compound & case & method & remark & minimum energy thermochemically required for the reaction at 0 K [eV] \\
\hline
dissociation of an isolated CoCl2(PH3) molecule into CoCl(PH3) and Cl⁻ upon capture of a free electron & - & r²SCAN-D4//ωB97X-D3(BJ) & not checked against measurements & -0.18 \\
the gas-phase dissociative electron attachment e⁻ + Ru(C6H6)(C4H6) → Ru(C6H6)⁻ + 1,3-C4H6 & ligand: butadiene & PBE0-D3(BJ)//ωB97X-D3(BJ) & not checked against measurements & 3.04 \\
the gas-phase ion-pair formation e⁻ + Co(CO)(NO)(NCMe) → Co(CO)(NO)⁻ + MeCN⁺ + e⁻ & NCMe: acetonitrile & ωB97M-V//ωB97X-D3(BJ) & not checked against measurements; spin-contaminated & 11.42 \\
gas-phase dissociative ionization e⁻ + GeH2(thf) → GeH2⁺ (as loosely held pieces) + THF + 2 e⁻ & thf: tetrahydrofuran & PBE0-D3(BJ)//ωB97X-D3(BJ) & not checked against measurements & 9.57 \\
gas-phase ion-pair process e⁻ + GeH3(SH) → GeH3⁺ + SH⁻ + e⁻ & - & PBE0-D3(BJ)//ωB97X-D3(BJ) & not checked against measurements & 9.09 \\
gas-phase electron-impact dissociative ionization e + ZrO2 → ZrO⁺ + O + 2e & - & r²SCAN-D4//ωB97X-D3(BJ) & not checked against measurements & 13.40 \\
gas-phase electron-impact dissociative ionization Mo(CO)(NH3) + e⁻ → CO⁺ + Mo(NH3) + 2e⁻ & - & CCSD(T)//ωB97X-D3(BJ) & not checked against measurements; a ground state's spin is unsure & 15.26 \\
gas-phase dissociative electron attachment e⁻ + Ge(O)Me2 → Ge(O)Me + CH3⁻ & - & r²SCAN-D4//ωB97X-D3(BJ) & not checked against measurements & 2.71 \\
gas-phase ion-pair formation e⁻ + GaH2Et → GaH2⁻ + C2H5⁺ + e⁻ & - & CCSD(T)//ωB97X-D3(BJ) & not checked against measurements & 9.95 \\
dissociative electron ionisation of an isolated SbH2I molecule giving neutral SbH2, I⁺ and 2 outgoing electrons & - & ωB97M-V//ωB97X-D3(BJ) & not checked against measurements & 12.32 \\
gas-phase negative ion formation via e⁻ + NbF2Cl → NbFCl⁻ + F & - & r²SCAN-D4//ωB97X-D3(BJ) & not checked against measurements; a ground state's spin is unsure & 5.12 \\
gas-phase negative ion formation via e⁻ + WH3 → WH2⁻ + H & - & r²SCAN-D4//ωB97X-D3(BJ) & not checked against measurements & 2.17 \\
ion-pair production in the gas phase (e + [AlBr3]2 → AlBr3⁺ + AlBr3⁻ + e) & - & B2GP-PLYP-D3(BJ)//ωB97X-D3(BJ) & not checked against measurements & 10.21 \\
gas-phase negative ion formation via e⁻ + InH2F → InH2⁻ + F & - & CCSD(T)//ωB97X-D3(BJ) & not checked against measurements & 3.72 \\
gas-phase dissociative electron attachment e⁻ + nPrOH → CH3CH2CH2O + H⁻ & parent molecule: 1-propanol & PBE0-D3(BJ)//ωB97X-D3(BJ) & not checked against measurements & 3.59 \\
gas-phase electron-impact dissociative ionization e + PtF3 → PtF2⁺ + F + 2e & - & B2GP-PLYP-D3(BJ)//ωB97X-D3(BJ) & not checked against measurements & 13.62 \\
gas-phase dissociative electron attachment e⁻ + nPrNH2 → NH2CH2CH2⁻ + CH3 & parent molecule: propylamine & CCSD(T)//ωB97X-D3(BJ) & not checked against measurements & 3.48 \\
gas-phase electron-impact dissociative ionization e + HfO2 → HfO⁺ + O + 2e & - & B2GP-PLYP-D3(BJ)//ωB97X-D3(BJ) & not checked against measurements & 13.21 \\
gas-phase negative ion formation via e⁻ + InClI2 → InI2⁻ + Cl & - & r²SCAN-D4//ωB97X-D3(BJ) & not checked against measurements & 0.38 \\
gas-phase dissociative electron attachment e⁻ + HfCpH2 → HfH2 + Cp⁻ & - & r²SCAN-D4//ωB97X-D3(BJ) & not checked against measurements & 3.03 \\
the gas-phase dissociative ionization e⁻ + P(vinyl) → P + C2H3⁺ + 2 e⁻ & - & r²SCAN-D4//ωB97X-D3(BJ) & not checked against measurements & 12.23 \\
gas-phase dissociative electron attachment e⁻ + IrCp(C4H6) → Ir(C4H6)⁻ + Cp & ligand: butadiene & PBE0-D3(BJ)//ωB97X-D3(BJ) & not checked against measurements & 4.38 \\
the gas-phase dissociative ionization e⁻ + SiMe2F2 → SiMeF2⁺ + CH3 + 2 e⁻ & - & PBE0-D3(BJ)//ωB97X-D3(BJ) & not checked against measurements & 11.78 \\
gas-phase ion-pair formation e⁻ + MgH(OiPr) → Mg(OiPr)⁺ (rearranged) + H⁻ + e⁻ & - & r²SCAN-D4//ωB97X-D3(BJ) & not checked against measurements & 9.27 \\
the gas-phase dissociative electron attachment e⁻ + FeBr2(CO)2 → FeBr(CO)2⁻ + Br & - & r²SCAN-D4//ωB97X-D3(BJ) & not checked against measurements & -0.01 \\
the gas-phase dissociative electron attachment e⁻ + Mg(tBu)Cl → Mg(tBu)⁻ + Cl & - & PBE0-D3(BJ)//ωB97X-D3(BJ) & not checked against measurements & 3.72 \\
gas-phase ion-pair formation e⁻ + RhCp(CO)(N2) → RhCp(N2)⁻ + CO⁺ + e⁻ & - & r²SCAN-D4//ωB97X-D3(BJ) & not checked against measurements & 14.95 \\
the gas-phase dissociative electron attachment e⁻ + GeCl3(SMe) → GeCl2(SMe)⁻ + Cl & - & B2GP-PLYP-D3(BJ)//ωB97X-D3(BJ) & not checked against measurements & 0.45 \\
gas-phase dissociative ionization e⁻ + SiH2(OiPr) → SiH2 + OiPr⁺ (rearranged) + 2 e⁻ & - & B2GP-PLYP-D3(BJ)//ωB97X-D3(BJ) & not checked against measurements & 9.48 \\
gas-phase dissociative electron attachment e⁻ + Al(nPr)Cl2 → AlCl2⁻ + nPr & - & B2GP-PLYP-D3(BJ)//ωB97X-D3(BJ) & not checked against measurements & 1.06 \\
electron-induced dipolar dissociation of gaseous FeF(CO) into F⁻ and Fe(CO)⁺ & - & PBE0-D3(BJ)//ωB97X-D3(BJ) & not checked against measurements & 9.06 \\
the gas-phase dissociative electron attachment e⁻ + iPrCpH → iPrCp + H⁻ & parent molecule: 1-isopropylcyclopentadiene & CCSD(T)//ωB97X-D3(BJ) & not checked against measurements & 2.74 \\